First-principles data

interstitial fluorine at the commensurate interface between tetragonal-phase MoSi2(110) and silicon-terminated 3C-SiC(111), most favorable segregation site, 1 solute per 0.71 nm², supercell with 4:9 surface cells, rotation angle 0.1°, in-plane strains in SiC of -2% and -2.3% | r²SCAN (remark: an idealized interface, with no sites tried inside the SiC) | shortest F-Si distance from the solute: 1.72 Å | shortest F-Mo distance from the solute: 2.28 Å | Bader charge of the F solute: -0.98 e | Voronoi volume of the F solute: 12.0 Å³
interstitial F at the coincidence interface of Si-terminated CoSi2(111) with β-Si3N4(0001), most favorable segregation site, 1 solute per 0.49 nm², supercell with 4:1 surface cells, rotation angle 0°, in-plane strains in Si3N4 of -1.2% and -1.2% | r²SCAN (remark: an idealized interface, with no sites tried inside the Si3N4) | shortest F-Si distance from the solute: 1.73 Å | shortest F-Co distance from the solute: 1.90 Å | shortest F-N distance from the solute: 2.32 Å | Bader charge of the F solute: -0.87 e | Voronoi volume of the F solute: 12.5 Å³
interstitial F at the coincidence interface of Si-terminated CoSi2(111) with Si-terminated 3C-SiC(111), most stable site, one solute atom per 1.10 nm², matched at 9:13 surface cells, rotated by 13.9°, SiC strained by 1.5% and 1.5% | r²SCAN (remark: an idealized interface, with no sites tried inside the SiC) | shortest F-Si distance from the solute: 1.57 Å | Bader charge of the F solute: -0.95 e | Voronoi volume of the F solute: 12.2 Å³
interstitial fluorine at the Σ = 5 (210)[001] symmetrical tilt grain boundary in fluorite-type NiSi2, most favorable segregation site, 1 solute per 1.30 nm² | r²SCAN | shortest F-Si distance from the solute: 1.64 Å | Bader charge of the F solute: -0.94 e | Voronoi volume of the F solute: 16.0 Å³
interstitial F at the Σ3 (112)[1-10] symmetric tilt grain boundary in fluorite CoSi2, most favorable segregation site, 1 solute per 1.04 nm² | r²SCAN | shortest F-Si distance from the solute: 1.88 Å | Bader charge of the F solute: -0.96 e | Voronoi volume of the F solute: 12.1 Å³